Task: estimate the PBEsol on HSE06 geometries result for a vacancy of O next to a vacancy of O in ZrSiO4 (space group I41/amd) (charge -3, spin 1/2, about C1 symmetry, nucleus: O with 1 Si at 1.70 Å and 2 Zr at 2.10 to 2.20 Å, 3.8 Å from the atom with the most spin).
Answer: isotropic hyperfine parameter a for ¹⁷O -15.5 MHz, anisotropic part b of the ¹⁷O hyperfine interaction (A∥ = a_iso + 2b) -1.80 MHz and ∫(ρ↑ − ρ↓) dV over the atom's Voronoi cell 0.014 electrons

Task: estimate the r2SCAN on HSE06 geometries result for a substitutional Zr impurity at the Y site complexed with an interstitial H atom in cubic yttrium oxide (charge -1, spin 1/2, on the Y site with 6 O at a mean 2.28 Å, about C1 symmetry, nucleus: Zr with 6 O at 2.15 to 2.26 Å, part of the defect and with the most spin) (remark: hardly checked against measurements for such a metal; much of the isotropic part may be the PAW potential's error; the isotropic part is numerically unsure by about 3 MHz; the orbital term is left out, and may be large; the isotropic part lacks core polarization; in a test radical the isotropic part was over 25% off the all-electron value).
Answer: ⁹¹Zr isotropic hyperfine coupling constant -57.4 MHz

Task: estimate the r2SCAN+rVV10 result for a 5-atom W cluster on bare hexagonal La2O3(0001) (unreacted with the surface) (remark: this method missed its lab check; the flat form isn't level).
Answer: total energy difference, heaped or upright configuration minus flat-lying configuration -0.57 eV

Task: estimate the RPBE on r2SCAN geometries result for B at an Mo site in a-MoN (mean over sites) (remark: not checked against measurements; a learned potential made the glass; other atoms move most in some hops; only 1 site gave a value; sites were chosen for an easy hop of the host's atom).
Answer: difference in vacancy-mediated diffusion activation energy from Mo self-diffusion, taken as barrier difference less vacancy binding energy -0.06 eV

Q: What does RPBE//rev-vdW-DF2 give for Mo(N(CH₃)₂)4 adsorbed on the Mo(321) surface carrying 13.2 preadsorbed O atoms per nm² (1.67 nm² cell) (remark: the same calculation in rev-vdW-DF2 missed its lab check on clean surfaces; the layer has a lower arrangement that the search missed)?
A: The adsorption energy (negative values indicate binding) is -0.29 eV.

Task: estimate the HSE06-D3(BJ)//r2SCAN+rVV10 result for the reaction O-WF5* + MeOH → O-WF4(OMe)* + HF (co-reactant's ligand exchange; following O-H* + WF6 → O-WF5* + HF; the grafted W is bonded to one O of the surface) on α-cristobalite SiO₂(101) surface with 4.9 single silanol groups/nm² (1.63 nm² cell).
Answer: calculated band gap of the thin slab before the reaction step (surface states included) 4.51 eV, top of the slab's occupied states referenced to vacuum before the step -9.41 eV, vacuum-aligned lowest empty level of the slab before the surface reaction -4.90 eV, calculated thin-slab band gap including surface states at the transition state 4.82 eV, calculated E_gap (thin slab, incl. surface states, after reaction, any gas product removed) 5.02 eV and E_HOMO − E_vac of the slab after the reaction step with any gaseous product removed -9.02 eV

Task: estimate the r2SCAN on r2SCAN+rVV10 geometries result for a Cl atom (bonded to Si of the surface) of reacted SOCl2 (split into ClOS (on Si) and Cl (on Si)) on (111) face of silicon whose topmost atoms each carry a single hydrogen atom (coverage 0.87 per nm²) (remark: other products may be lower).
Answer: Cl Bader charge (ground state) -0.74 e, Bader charge on Cl in the core-hole state, including the charge of the hole -0.03 e and Bader electrons gained by the adsorbate upon core-hole creation (overestimates the charge transfer) 0.22

Task: estimate the HSE06 on r2SCAN geometries result for a Ga atom (bonded to 4 O at 1.83 to 2.00 Å) in amorphous 1:2:1 indium-gallium-zinc oxide (defect-free, quenched sample 6) (remark: such values missed their lab check; a learned potential made the glass).
Answer: ⁷¹Ga quadrupolar coupling constant C_Q 28.3 MHz

Task: estimate the rev-vdW-DF2 result for the band of the symmetric Si-C stretch of CH3 bonded to Si (one mode per cell) at the reacting site after the step SiMe2(NMe2)2 → SiMe2(NMe2)* + NMe2* on clean (-111) facet of m-HfO₂ (1.3 nm² cell) (remark: the product may have lower forms).
Answer: average length of the bonds undergoing the stretching vibration 1.860 Å

Q: What does r2SCAN-D4/SMD//B3LYP-D4 give for the aqueous oxidation of the Si-Si bond of SiF3-Si(GeH3)3 (a cluster model of SiGe) by HO2⁻ (3 further explicit waters, etchant at 1 mol/L, multistep oxidation) (remark: this method missed its lab check; no saddle was found, so a constrained structure stands in for it)?
A: The first transition-state free energy referenced to the reactants at infinite separation (silicon–oxygen bond formation, 25 °C) is 27.1 kJ/mol.

Task: estimate the PBEsol on r2SCAN+rVV10 geometries result for a free-standing (100) slab of antipolar orthorhombic (Pbca) Hf₀.₅Zr₀.₅O₂ with 6 cation layers (indexed on a 10.0 × 5.2 × 5.1 Å cell, Hf and Zr in alternate planes, with 2 HCl taken up on each face per 27 Å² cell) (remark: not checked against measurements; sensitive to the arrangement of H).
Answer: unsigned vacuum potential jump ΔV_vac between opposite faces 0.00 eV

Q: What does r2SCAN on r2SCAN+rVV10 geometries give for a Ru atom (in a molecule with no bond to the surface; bonded to 10 C) of intact adsorbed Ru(EtCp)2 on a-Si₃N₄ with 4.3 NH₂/nm² and 4.3 NH/nm² (coverage 0.86 per nm²) (remark: one small patch, and a learned potential made the glass; the surface is metastable, as it has a lower form)?
A: The Ru Bader charge (ground state) is 0.57 e, the Bader charge on Ru in the core-hole state, including the charge of the hole is 0.35 e and the Bader electrons gained by the adsorbate upon core-hole creation (overestimates the charge transfer) is 0.07.

Task: estimate the r2SCAN result for a Ga atom (bonded to 5 O at 1.85 to 1.98 Å) in amorphous 2:3:1 indium-gallium-zinc oxide (defect-free, quenched sample 5) (remark: such values missed their lab check; a learned potential made the glass; the sign means little, as η is near 1).
Answer: ⁷¹Ga quadrupolar coupling constant C_Q 12.7 MHz and asymmetry parameter of the nuclear quadrupole interaction 0.95

Task: estimate the ωB97M-V/C-PCM//B3LYP-D4 result for the aqueous cleavage of the Si-O bond of Si(OSiH3)(OH)2-OH (a cluster model of SiO2) by two HF (3 further explicit waters, etchant at 1 mol/L, its parts already together, an alternative to the lowest path found, associative path) (remark: this method missed its lab check).
Answer: effective activation Gibbs energy at 25 °C (maximum rise above the lowest preceding minimum, reactants included) 71.0 kJ/mol

Task: estimate the r2SCAN result for Cd diffusing interstitially in hafnium nitride (space group Fm-3m) (remark: not checked against measurements).
Answer: migration barrier in all three dimensions 2.73 eV, dissolution energy of Cd at the rate-limiting saddle point (reference: bulk cadmium) 15.10 eV, E_int − E_min, with E_int for the true interstitial and E_min for the lowest-energy form, on a host site 2.06 eV and diffusion barrier between interstitial sites, excluding paths that rest on a host atom's site 0.68 eV

Task: estimate the r2SCAN+rVV10//rev-vdW-DF2 result for the reaction Al(N(CH3)2)2(dmap)* → Al(N(CH3)2)2* + dmap* on Al-terminated NiAl(100) (dmap: 1-dimethylamino-2-propoxide) (remark: this method puts whole depositions too far uphill).
Answer: reaction energy at infinite separation of the adsorbed species -0.38 eV

Q: What does r2SCAN give for an ordered alloy with arsenic at a site fraction x = 1/16 on the germanium sublattice of germanium (space group Fd-3m) (neutral Ge15As cell of symmetry F-43m, in tension along [111], other stresses relaxed)?
A: The lateral strain normal to both the tensile axis and [1-10] at 15% elongation is -1.8 %, the lateral strain normal to both the tensile axis and [1-10] at 17.5% elongation is -2.0 %, the lateral strain normal to both the tensile axis and [1-10] at 20% elongation is -2.2 % and the lateral strain normal to both the tensile axis and [1-10] at 22.5% elongation is -2.0 %.

Q: What does r2SCAN with HSE06 band edges give for a substitutional Na impurity at the Pb site in lead zirconate (space group Pbam) (on the 4h site with 8 O neighbours at a mean 2.73 Å, in the growth that favours it most, with chemical potentials relative to the elements of -2.26 eV for Na and -1.39 eV for Pb) (remark: not checked against measurements)?
A: The ΔEf(q = -1) with the Fermi energy at the VBM is 1.60 eV and the ΔHf (EF = E_VBM + Eg/2) is -0.33 eV.

Q: What does r2SCAN+rVV10 give for the reaction As-As + HF → As-F + H-As of one molecule with one As-As bond in amorphous As2Se3 (at one 2.52 Å bond picked as typical, with the attacked As bonded to 2 Se and 1 As, and the leaving As to 2 Se and 1 As at angles of 93° and 106° to the bond) (remark: barely checked against measurements; a learned potential made the glass; probably about 0.2 eV too low, to judge by coupled cluster on molecules; the highest of 3 saddles; a higher saddle may lie on the way)?
A: The reaction barrier measured from the free molecule and the empty glass is 1.38 eV and the activation barrier ΔE‡ referenced to the molecule's most stable precursor state at the bond is 1.47 eV.

Task: estimate the B3LYP-D4/C-PCM result for the first transition state in the aqueous oxidation of the Si-Si bond of SiF-Si at a corner of a ten-atom cage cut from silicon and capped with H, as on a (111) face (a cluster model of silicon) by ClO⁻ (3 further explicit waters, etchant at 1 mol/L, multistep oxidation; at this point: Si-O forms) (remark: the vibrations don't confirm a saddle).
Answer: d(Si–Si) for the bond to the leaving group 2.348 Å, absolute value of the imaginary frequency 20 1/cm, Si-O distance (forming bond) 3.386 Å and angle between the forming bond and the leaving-group bond 75 deg

Task: estimate the r2SCAN+rVV10//rev-vdW-DF2 result for AlH(CH₃)₂I_ads + Cu_ads → AlH(CH₃)I_ads + Cu(CH₃)_ads on the η2-CuAl(001) surface (axes b < c < a) terminated by both Al and Cu (remark: the same calculation in rev-vdW-DF2 missed its lab check).
Answer: transition-state energy relative to the separately adsorbed reactants 0.35 eV

Q: What does harmonic transition-state theory on RPBE//rev-vdW-DF2 give for bond scission in AlH(CH₃)₂* to give AlH(CH₃)* and CH₃* on Al-terminated Al₃Ta(110) with a pre-existing I adlayer of 5.7 atoms per nm² (1.4 nm² cell) (remark: the layer rearranges into a higher form than its reference, and a lower one may exist; any barrier to entering the layer is left out; only an estimate, as no saddle converged; further bonds break past the saddle)?
A: The log10 γ (reaction probability per gas-phase collision with the surface, no blocking by the layer, 300 °C) is -9.0.

Q: What does a mean-field microkinetic model on r2SCAN+rVV10//rev-vdW-DF2 (worse than guessing on published processes) give for thermal ALD of CuAl2 on Al/Cu-terminated θ-CuAl2(101) from Cu(hfac)(cod), then AlH3(N(CH3)3) (doses: 10 Pa for 2 s then 100 Pa for 10 s, with 5 s purges, cod: 1,5-cyclooctadiene, hfac: hexafluoroacetylacetonate) (remark: this model missed its lab check; the precursor already loosens a ligand as it lands; the model has no sink for the precursor's carbon, so any that stays limits growth; some by-products' volatility is assumed; saturation is unsure, as dense layers rebuild the surface; the cycles deposit an excess of the co-reactant's metal, with solid Al2O3 favoured; the co-reactant alone keeps depositing its own metal)?
A: The net areal density of Al atoms added per cycle at 200 °C is 330000 atoms/nm² and the net areal density of Cu atoms added per cycle at 200 °C is 0.00 atoms/nm².

Task: estimate the G0W0@ωB97X-D3(BJ)//ωB97X-D3(BJ) result for gaseous Ru(acac)2 (name: bis(acetylacetonato)ruthenium) (remark: not checked against measurements).
Answer: binding energy of occupied level 7 counted down from the HOMO, degenerate levels counted once 8.9 eV, binding energy of occupied level 8 counted down from the HOMO, degenerate levels counted once 9.7 eV, binding energy of occupied level 9 counted down from the HOMO, degenerate levels counted once 9.8 eV, binding energy of occupied level 10 counted down from the HOMO, degenerate levels counted once 10.6 eV, binding energy of occupied level 11 counted down from the HOMO, degenerate levels counted once 11.6 eV and binding energy of occupied level 12 counted down from the HOMO, degenerate levels counted once 12.2 eV

Task: estimate the r2SCAN+rVV10 result for layered hexagonal (held flat) AlN with Zn on 25% of the cation sites and Mo on 8.33% of the cation sites (stress-free, one quasi-random Al32Zn12Mo4N48 cell) (remark: an electronic state is unsure).
Answer: volume per cation site 20.78 Å3, c-to-a ratio 1.294 and overall spin moment of the cell obtained from a parallel-spin initial guess 1 μB

Task: estimate the HSE06 ΔSCF result for an added F atom (bonded to 1 Si at 1.60 Å; 0.7 Å into the amorphous SiO2 from the Si/SiO2 interface at the channel's upper face) at a Si dangling bond (backed by two Si and one O) with added F (charge 0; 0.1 Å into the amorphous SiO2 from the Si/SiO2 interface at the channel's upper face) in a stack of La-doped HfO₂/SiO₂ dielectric stack on the (001) surface of silicon (remark: atoms' shifts narrowly missed their lab check; one small model of the interface).
Answer: Si-VBM-referenced F 1s binding energy Eb with single-line calibration to experiment 685.31 eV

Task: estimate the r2SCAN result for Mg on Si's site next to O on C's site in 4H-SiC (space group P63mc) (in its lowest form at each charge) (remark: not checked against measurements).
Answer: lowest eigenvalue of the elastic dipole tensor in charge state +1, with the Fermi level at the VBM (positive for lattice expansion) 2.9 eV, intermediate principal value of the elastic dipole tensor (positive = expansive) for charge state +1, Fermi level at the VBM 3.4 eV and P1 in the +1 charge state for EF = Ev (elastic dipole principal values ordered P1 ≥ P2 ≥ P3, positive for dilatation of the crystal) 11.8 eV

Task: estimate the PBEsol result for polar orthorhombic (Pca21) HfO2 with Y on 6.25% of the cation sites and compensating vacancies on 1.56% of the O sites ((111) film at -2% biaxial strain, one quasi-random Hf30Y2O63 cell, uniform polarization reversal through the tetragonal structure) (remark: the same calculation in r2SCAN+rVV10 missed its lab check; real films switch at far lower fields).
Answer: intrinsic coercive field from the maximum slope of the switching path, forward 11.7 MV/cm and backward intrinsic coercive field (maximum-slope estimate from the switching path) 10.3 MV/cm

Task: estimate the DD-r2SCAN result for Nb on a lattice site in carbon (space group Fd-3m) (net spin 0 μB at charge +1 and 1 μB at charge 0).
Answer: ΔQ (+1/0) 5.15 amu^½ Å and maximum atomic displacement between charge states +1 and 0 0.50 Å

Q: What does RPBE at r2SCAN's lattice give for a substitutional Cl impurity at the O site complexed with interstitial O in monoclinic zirconia (space group P2₁/c) (charge +1, at a 3-fold site of O, C1 symmetry, local vibrational mode: the only one, mainly a stretch of O-O) (remark: its lab check passed, but had no case like this)?
A: The ν_harm is 854 1/cm.

Task: estimate the HSE06 on r2SCAN geometries result for an O atom (bonded to 3 In and 1 Zn at 2.02 to 2.35 Å) in amorphous In-Ga-Zn oxide (In:Ga:Zn = 3:1:1) (defect-free, quenched sample 6) (remark: such values missed their lab check; a learned potential made the glass).
Answer: ¹⁷O NMR quadrupolar coupling parameter C_Q 1.95 MHz

Q: What does r2SCAN-D4//ωB97X-D3(BJ) give for the gas-phase protolysis RuCp2 + PH3 → Ru(PH2)Cp + CpH (remark: the same calculation in ωB97M-V missed its lab check on transition metals' reaction enthalpies)?
A: The molar reaction enthalpy ΔrH at T = 298 K is 231.6 kJ/mol.